weissbergite (thallium antimony sulfide), P_S defect (site 4 of 4), site fraction 1/16 by PBEsol => a-axis length 5.999 angstrom, lattice parameter b 6.572 angstrom, c-axis lattice parameter 11.63 angstrom, average nearest-neighbor distance at the doped site 2.565 angstrom, volume change per atom -1.048 %
RhRu, (10-11) film, ~9 Å thick ({20-21} of the parent hexagonal lattice) by PBEsol => a-axis length 2.694 angstrom, lattice parameter b 17.73 angstrom, mean nearest-neighbour distance 2.552 angstrom, out-of-plane distance between the outermost atoms 8.572 angstrom
BGe3Mn5 (No. 193) by r²SCAN => a-axis length 7.197 angstrom, c-axis lattice parameter 4.966 angstrom
La6Ge3I5 (P-1), Te substituting for I (site 2 of 3), 1 in 10 by r²SCAN => a-axis length 4.482 angstrom, lattice parameter b 10.06 angstrom, c-axis lattice parameter 12.13 angstrom, average distance from the dopant site to its 3 nearest neighbors 3.152 angstrom, volume change per atom 0.420 %
C7Nb3TaTi3 (No. 160) by r²SCAN => a-axis length 3.126 angstrom, c-axis lattice parameter 53.48 angstrom
Al4Ge2Y3 (No. 157) by r²SCAN => a-axis length 7.096 angstrom, c-axis lattice parameter 4.181 angstrom
lutetium oxysulfide (No. 164), F_O defect, site fraction 1/12 by r²SCAN => a-axis length 3.717 angstrom, c-axis lattice parameter 6.447 angstrom, average distance from the dopant site to its 4 nearest neighbors 2.333 angstrom, volume change per atom 0.450 %
CdMgS4Zn2 (No. 156), Ag_Cd defect, site fraction 1/4 by r²SCAN => a-axis length 3.910 angstrom, c-axis lattice parameter 13.01 angstrom, average distance from the dopant site to its 4 nearest neighbors 2.475 angstrom, volume change per atom -0.884 %